Calculated properties

We ran a constant relaxation time in r2SCAN with spin-orbit coupling on NiHfS2 (No. 186) (temperature: 600) and found that its S (undoped, T = 600 K) is 59 μV K⁻¹. When As2Se3 (No. 166) (temperature: 600) is calculated with a constant relaxation time in r2SCAN with spin-orbit coupling, the S (undoped, T = 600 K) is -35 μV K⁻¹. We ran a constant relaxation time in r2SCAN with spin-orbit coupling on NdZnSbO (No. 129) (temperature: 600) and found that its S (undoped, T = 600 K) is -90 μV K⁻¹. We ran Boltzmann transport at a constant relaxation time (r2SCAN's bands fitted to HSE06's, with spin-orbit coupling) on Bi2ICl (No. 12) (temperature: 600, bands: hse06) and found that its S (undoped, T = 600 K) is -11 μV K⁻¹. We ran a constant relaxation time in r2SCAN with spin-orbit coupling on Y2SiCl2 (No. 166) (temperature: 600) and found that its S (undoped, T = 600 K) is -224 μV K⁻¹. We ran a constant relaxation time in r2SCAN with spin-orbit coupling on tetradymite-type Sb2Te2Se (No. 166) (temperature: 600) and found that its S (undoped, T = 600 K) is 68 μV K⁻¹. We ran Boltzmann transport at a constant relaxation time (r2SCAN's bands fitted to HSE06's, with spin-orbit coupling) on TlScTe2 (No. 166) (temperature: 600, bands: hse06) and found that its S (undoped, T = 600 K) is 136 μV K⁻¹. We ran a constant relaxation time in r2SCAN with spin-orbit coupling on SrCaSn (No. 62) (temperature: 600) and found that its S (undoped, T = 600 K) is -247 μV K⁻¹.